Simulation summary

We ran HSE06 + SOC on electrons in Sr3MgTa2O9 (space group P-3m1) and found that its highest power factor normalised by the relaxation time at room temperature is 7.9 ×10¹⁰ W/(m K² s), its highest power factor normalised by the relaxation time at 600 K is 28 ×10¹⁰ W/(m K² s) and its highest power factor normalised by the relaxation time at 900 K is 50 ×10¹⁰ W/(m K² s).
When holes in AgSCN (space group C2/c) is calculated with r2SCAN + SOC, the highest power factor normalised by the relaxation time at room temperature is 7.1 ×10¹⁰ W/(m K² s), the highest power factor normalised by the relaxation time at 600 K is 17 ×10¹⁰ W/(m K² s) and the highest power factor normalised by the relaxation time at 900 K is 24 ×10¹⁰ W/(m K² s).
When free carriers (electrons) in YNbN$_2$ (space group P6$_3$/mmc) is calculated with r2SCAN + SOC (remark: The undoped crystal's own electrons and holes change the coefficient by 10 μV/K or more up to 10¹⁹ per cm³ at 300 K, up to 10¹⁹ at 600 K and up to 10²⁰ at 900 K, and the second set's often at heavier doping and lower temperature too. Those values, of which some even have their sign reversed, hang on the gap, and on giving electrons and holes the same relaxation time. r2SCAN usually makes a gap too narrow. HSE06 gives these bands a gap of 0.35 eV), the maximum S²σ/τ at 600 K for abs(S) ≥ 100 μV/K is 27 ×10¹⁰ W/(m K² s).
When electrons in SnGeSi2 (space group I-42d) is calculated with r2SCAN + SOC (remark: The undoped crystal's own electrons and holes change the coefficient by 10 μV/K or more up to 10¹⁹ per cm³ at 900 K, and the second set's often at heavier doping and lower temperature too. Those values hang on the gap, and on giving electrons and holes the same relaxation time. r2SCAN usually makes a gap too narrow. HSE06 gives these bands a gap of 0.97 eV), the highest power factor normalised by the relaxation time at room temperature is 21 ×10¹⁰ W/(m K² s), the highest power factor normalised by the relaxation time at 600 K is 75 ×10¹⁰ W/(m K² s) and the highest power factor normalised by the relaxation time at 900 K is 140 ×10¹⁰ W/(m K² s).
We ran r2SCAN + SOC on holes in Y4C7 (space group P21/c) (remark: The undoped crystal's own electrons and holes change the coefficient by 10 μV/K or more up to 10¹⁹ per cm³ at 300 K, up to 10²⁰ at 600 K and up to 10²⁰ at 900 K, and the second set's often at heavier doping and lower temperature too. Those values, of which some even have their sign reversed, hang on the gap, and on giving electrons and holes the same relaxation time. r2SCAN usually makes a gap too narrow. HSE06 gives these bands a gap of 0.33 eV) and found that its maximum S²σ/τ at room temperature for abs(S) ≥ 100 μV/K is 4.4 ×10¹⁰ W/(m K² s) and its maximum S²σ/τ at 600 K for abs(S) ≥ 100 μV/K is 15 ×10¹⁰ W/(m K² s).
When holes in PbS3 (space group P21/m) is calculated with r2SCAN + SOC (remark: The undoped crystal's own electrons and holes change the coefficient by 10 μV/K or more up to 10¹⁸ per cm³ at 600 K and up to 10¹⁹ at 900 K, and the second set's often at heavier doping and lower temperature too. Those values hang on the gap, and on giving electrons and holes the same relaxation time. r2SCAN usually makes a gap too narrow. HSE06 gives these bands a gap of 0.60 eV), the maximum S²σ/τ at room temperature for abs(S) ≥ 100 μV/K is 3.6 ×10¹⁰ W/(m K² s), the maximum S²σ/τ at 600 K for abs(S) ≥ 100 μV/K is 9.2 ×10¹⁰ W/(m K² s) and the maximum S²σ/τ at 900 K for abs(S) ≥ 100 μV/K is 21 ×10¹⁰ W/(m K² s).
When electrons in Cu2MgSiTe3S (space group Cm) is calculated with HSE06 + SOC, the highest power factor normalised by the relaxation time at room temperature is 7.2 ×10¹⁰ W/(m K² s), the highest power factor normalised by the relaxation time at 600 K is 22 ×10¹⁰ W/(m K² s) and the highest power factor normalised by the relaxation time at 900 K is 38 ×10¹⁰ W/(m K² s).
When electrons in zinc-blende AlP (space group F-43m) is calculated with r2SCAN + SOC, the highest power factor normalised by the relaxation time at room temperature is 8.2 ×10¹⁰ W/(m K² s), the highest power factor normalised by the relaxation time at 600 K is 23 ×10¹⁰ W/(m K² s) and the highest power factor normalised by the relaxation time at 900 K is 44 ×10¹⁰ W/(m K² s).
We ran r2SCAN + SOC on electrons in spinel Y2MgS4 (space group Fd-3m) and found that its maximum S²σ/τ at room temperature for abs(S) ≥ 100 μV/K is 2.7 ×10¹⁰ W/(m K² s), its maximum S²σ/τ at 600 K for abs(S) ≥ 100 μV/K is 7.5 ×10¹⁰ W/(m K² s) and its maximum S²σ/τ at 900 K for abs(S) ≥ 100 μV/K is 25 ×10¹⁰ W/(m K² s).
When hole transport in ordered Ba$_{0.5}$Sr$_{0.5}$Te$_2$ (space group P4/nbm) is calculated with r2SCAN + SOC (remark: The undoped crystal's own electrons and holes change the coefficient by 10 μV/K or more up to 10¹⁸ per cm³ at 600 K and up to 10¹⁹ at 900 K, and the second set's often at heavier doping and lower temperature too. Those values hang on the gap, and on giving electrons and holes the same relaxation time. r2SCAN usually makes a gap too narrow. HSE06 gives these bands a gap of 0.94 eV), the highest power factor normalised by the relaxation time at room temperature is 3.8 ×10¹⁰ W/(m K² s), the highest power factor normalised by the relaxation time at 600 K is 10 ×10¹⁰ W/(m K² s) and the highest power factor normalised by the relaxation time at 900 K is 19 ×10¹⁰ W/(m K² s).
When hole transport in NaLiSi$_2$O$_5$·2H$_2$O (space group C2/c) is calculated with r2SCAN + SOC, the highest power factor normalised by the relaxation time at room temperature is 13 ×10¹⁰ W/(m K² s), the highest power factor normalised by the relaxation time at 600 K is 17 ×10¹⁰ W/(m K² s) and the highest power factor normalised by the relaxation time at 900 K is 15 ×10¹⁰ W/(m K² s).
When hole transport in BaIr$_2$B$_2$ (space group I4/mmm) is calculated with HSE06 + SOC, the highest power factor normalised by the relaxation time at room temperature is 0.18 ×10¹⁰ W/(m K² s), the highest power factor normalised by the relaxation time at 600 K is 1.0 ×10¹⁰ W/(m K² s) and the highest power factor normalised by the relaxation time at 900 K is 1.5 ×10¹⁰ W/(m K² s).